Simulation summary

With B2GP-PLYP-D3(BJ)//ωB97X-D3(BJ), we obtain for gaseous CoCp(vtms)⁺ (quartet, cation of: (cyclopentadienyl)(vinyltrimethylsilane)cobalt) (remark: a ground state's spin is unsure) a doublet–quartet electronic energy gap (E_D − E_Q) of -0.04 eV. Calculations on gaseous CoCp(NMe3)⁺ (quartet, cation of: (cyclopentadienyl)(trimethylamine)cobalt) with r2SCAN-D4//ωB97X-D3(BJ) (remark: the doublet is spin-contaminated, so the true gap may differ much) yield a doublet–quartet electronic energy gap (E_D − E_Q) of 0.26 eV.